Compound; Symmetry; Case; Theory; Remark; Energy ΔE above the bulk crystalline phase (T = 0 K) [eV per atom]; Excess energy normalized by the nominal surface area at 0 K [J/m2]
TiN; Fm-3m, no. 225; free-standing (110) slab, 0.45 nm thick,, 3-atomic-layer-thick film; PBEsol on rescaled r²SCAN geometries; not checked against measurements; 0.815; 3.13